Calculated properties

Formula  Functional  Remark  Result
single Ag atom adsorbed at an A-type, square-microfaceted step of Ir(111)  DFT (PBEsol)  the same calculation in r2SCAN+rVV10 missed its lab check on barriers  hopping barrier on the upper terrace 0.119 eV; hopping barrier along the step's foot 0.417 eV; barrier for descending the step by a hop, from its upper edge 0.172 eV; Ehrlich-Schwoebel barrier by a hop (descent saddle less terrace saddle) 0.038 eV
single Cr adatom at a densely packed step edge of Rh(100)  DFT (PBEsol)  the same calculation in r2SCAN+rVV10 missed its lab check on barriers; functionals disagree on its spin  hopping barrier on the upper terrace 0.848 eV; hopping barrier along the step's foot 0.656 eV; barrier for descending the step by a hop, from its upper edge 1.178 eV; Ehrlich-Schwoebel barrier by a hop (descent saddle less terrace saddle) 0.552 eV; barrier for descending the step by exchange, from its upper edge 0.531 eV; Ehrlich-Schwoebel barrier by exchange (descent saddle less terrace saddle) -0.095 eV
a single Zn adatom at a B step (with a triangular microfacet) of Al(111)  DFT (PBEsol)  the same calculation in r2SCAN+rVV10 missed its lab check on barriers  hopping barrier on the upper terrace 0.085 eV; hopping barrier along the step's foot 0.306 eV; barrier for descending the step by a hop, from its upper edge 0.089 eV; Ehrlich-Schwoebel barrier by a hop (descent saddle less terrace saddle) 0.104 eV; barrier for descending the step by exchange, from its upper edge 0.009 eV; Ehrlich-Schwoebel barrier by exchange (descent saddle less terrace saddle) 0.024 eV
isolated Pt adatom at the B-type step (triangular microfacet) on Au(111)  DFT (PBEsol)  the same calculation in r2SCAN+rVV10 missed its lab check on barriers; the adatom is metastable, as it's lower once it enters or rearranges the surface  hopping barrier on the upper terrace 0.129 eV; hopping barrier along the step's foot 0.660 eV; barrier for descending the step by a hop, from its upper edge 0.774 eV; Ehrlich-Schwoebel barrier by a hop (descent saddle less terrace saddle) 0.402 eV; barrier for descending the step by exchange, from its upper edge 0.242 eV; Ehrlich-Schwoebel barrier by exchange (descent saddle less terrace saddle) -0.130 eV